Simulation summary

[DD-r2SCAN] monoclinic HfO₂, substitutional W impurity at the Hf site paired with a substitutional Mg impurity at the Hf site, in its lowest form at each charge (remark: not checked against measurements): lowest principal value of the force dipole tensor at defect charge q = 0 (positive when it dilates the crystal) = -12.3 eV, middle principal value of the elastic dipole tensor Pij at q = 0 (positive = expands the crystal) = -7.9 eV, elastic dipole tensor, max. principal value (q = 0, > 0 for expansion) = -7.0 eV
[r2SCAN with semicore states] amorphous In-Ga oxide (In:Ga = 1:2), O atom (bonded to 1 In and 2 Ga at 1.80 to 2.22 Å), defect-free, quenched sample 8 (remark: such values missed their lab check; a learned potential made the glass): ¹⁷O NMR quadrupolar coupling parameter C_Q = 4.31 MHz
[r2SCAN molecular dynamics] Si(100)-(2×1), with one F on each dimer atom, one impact of a neutral 5 eV F atom, incident along the normal, aimed at a point 0.1 Å from the highest Si atom, on a line that passes 0.59 Å from F 1.5 Å above the top and 0.10 Å from Si at the top, slab at 0 K, depths below the host's highest atom, negative above it (remark: the total energy wasn't well conserved; one trajectory, not a mean): projectile kinetic energy Ek at time 459.1 fs = 0.09 eV
[r2SCAN] alpha-quartz SiO2 (P3221), Al on Si's site next to Zr on Si's site, charge 0, C1 symmetry, local vibrational mode: the only one, mostly of atoms other than the defect's Al, in a phonon gap (remark: its lab check passed, but had no case like this): harmonic frequency = 1002 cm⁻¹, ω_harm (¹⁶O→¹⁸O, one O at 1.75 Å from defect Al) = 965 cm⁻¹
[HSE06 + one-dimensional multiphonon theory] monoclinic Ga₂O₃, Ga monovacancy, on the Ga site with 4 O neighbours at a mean 1.84 Å, net spin 1 μB at charge 0 and 2 μB at charge -1, in a metastable form at charge 0 (remark: one charge is never the lowest (negative U); may be a broken-symmetry spin state; the carrier's state changes on the way, so the curve is extrapolated; the carrier changes its orbital on the way; from an extrapolated curve; other routes probably dominate; depends on where the coupling is taken; such values missed their lab check badly, and real capture can be far faster): direct multiphonon-emission cross section for conduction-band electron capture at 300 K, q = 0 = 1.3e-24 cm², direct multiphonon-emission cross section for conduction-band electron capture at 450 K, q = 0 = 8.3e-24 cm², electron capture coefficient Cn at 300 K by direct multiphonon capture, initial charge state 0 = 2.9e-17 cm³/s
[PBEsol on HSE06 geometries] a-Al₂O₃/a-In₃GaZn₂O₈ stack, interstitial H (charge +1; 3.6 Å into the amorphous Al2O3 from the interface; nearest its centre are H at 0.0 Å, O at 1.0 Å and O at 2.1 Å) in a stack (remark: atoms' shifts narrowly missed their lab check; one small model of the interface; includes a wider rearrangement of the stack): initial-state contribution to the defect-induced Al 2p binding-energy shift of an atom 3.0 Å from the defect's center = 0.44 eV, initial-state contribution to the defect-induced O 1s binding-energy shift of an atom 3.1 Å from the defect's center = 0.24 eV, initial-state contribution to the defect-induced Al 2p binding-energy shift of an atom 3.1 Å from the defect's center = 0.23 eV, initial-state contribution to the defect-induced Al 2p binding-energy shift of an atom 3.2 Å from the defect's center = 0.36 eV
[HSE06 ΔSCF on r2SCAN+rVV10 geometries] hydroxylated wurtzite ZnO(0001), with 5.6 bridging OH per nm², surface Zn atom (bonded to 4 O, and to F of the adsorbate; 1.2 Å below the adsorbate-free surface's top heavy atom) beside intact adsorbed BF3, coverage 0.92 per nm² (remark: its lab check passed, but had no case like this; the slab has an unscreened polarization field; the slab's own field lowers the top's lines by roughly 0.2 eV against the substrate's; a bond of the surface opens): Zn 2p3/2 relative binding energy (substrate line set to zero) = 0.55 eV
[rev-vdW-DF2] elementary step *SiClI₂ → *SiClI + *I on tetragonal-phase MoSi₂(110) with mixed Mo/Si termination (remark: not checked against measurements): ΔE of reaction with adsorbates at infinite separation = -0.08 eV
[HSE06 on r2SCAN geometries] a-In-Zn-O (cation ratio In:Zn = 2:1), Zn atom (bonded to 4 O; 3.93 Å from the defect) at an O vacancy (charge +2; the missing O was bonded to 3 In; nearest metals In at 1.9 Å, In at 2.2 Å, In at 2.5 Å, In at 3.0 Å and In at 3.2 Å) (remark: such values missed their lab check; a learned potential made the glass): ⁶⁷Zn quadrupolar coupling constant C_Q = -13.1 MHz
[r2SCAN+rVV10] amorphous SnO2, one N2 molecule, at one cell's bottleneck, in a ring of 6 Sn and 6 O atoms, centred 1.32 Å from the nearest atom of the undisturbed glass, closest contact N to O 2.26 Å, at the transition state (remark: a learned potential made the glass; bonds of the glass change; for the intact gas, which may also react with the glass; a lower path may be missing): rigid-host harmonic ω_max of the guest = 2340 cm⁻¹, rigid-host harmonic frequency ω of guest mode 2 (in descending order of frequency) = 420 cm⁻¹, 3rd highest harmonic frequency from the guest-only partial Hessian = 390 cm⁻¹, 4th highest harmonic vibrational wavenumber of the guest in the rigid glass = 300 cm⁻¹, 5th highest harmonic vibrational wavenumber of the guest in the rigid glass = 260 cm⁻¹
[transition-state theory on r2SCAN+rVV10] (101̄0) surface of ruthenium carrying 1.1 Cl per nm² on the terrace, etch step *RuO + *Cl → RuOCl(g) (the Ru is an adatom, and takes Cl from the terrace), 0.92 nm² cell (remark: not checked against measurements; r2SCAN+rVV10's magnetism here may be an artefact; the products lie above the transition state; the saddle may be that of another motion): base-10 logarithm of the rate constant over the barrier, in s⁻¹, at 25 °C = 5.3, base-10 logarithm of the rate constant over the barrier, in s⁻¹, at 250 °C = 8.5, base-10 logarithm of the rate constant over the barrier, in s⁻¹, at 600 °C = 10.1
[r2SCAN] a-InGaZnO (In:Ga:Zn = 5:1:6), In atom (bonded to 6 O; 3.80 Å from the defect) at an O vacancy holding one H (charge -1; as H on metal; the missing O was bonded to 3 In and 1 Zn; nearest metals Zn at 1.7 Å, In at 1.9 Å, In at 2.7 Å, Zn at 3.1 Å and In at 3.2 Å) (remark: such values missed their lab check, which had only other elements; a learned potential made the glass; metals trap two of the electrons, and in HSE06 such forms are almost never as stable as charge +1): ¹¹⁵In NQCC (C_Q) = 209 MHz, quadrupole asymmetry parameter η = 0.50